{"compound": "tetragonal Ta4GaSi", "space_group": "No. 124", "method": "r2SCAN", "formation enthalpy [eV/atom]": -0.47}
{"compound": "orthorhombic Y3Ni2Al9", "space_group": "No. 71", "method": "r2SCAN", "formation enthalpy [eV/atom]": -0.55}
{"compound": "Ba3NbAs3O", "space_group": "Pnma", "method": "HSE06", "formation enthalpy [eV/atom]": -1.59}
{"compound": "monoclinic vanadium sesquioxide", "method": "r2SCAN+U", "formation enthalpy [eV/atom]": -2.52, "measured": "V2O3 (R-3c): formation enthalpy = -1226.7 kJ/mol"}
{"compound": "trigonal V4CrRu", "space_group": "No. 156", "method": "r2SCAN", "formation enthalpy [eV/atom]": -0.21}
{"compound": "tetragonal Ba3Hf2Se7", "space_group": "No. 139", "method": "r2SCAN", "formation enthalpy [eV/atom]": -1.97}
{"compound": "hexagonal Hf3Al3C5", "space_group": "No. 194", "method": "r2SCAN", "formation enthalpy [eV/atom]": -0.71}
{"compound": "hexagonal NbNiOs", "space_group": "No. 194", "method": "r2SCAN", "formation enthalpy [eV/atom]": -0.30}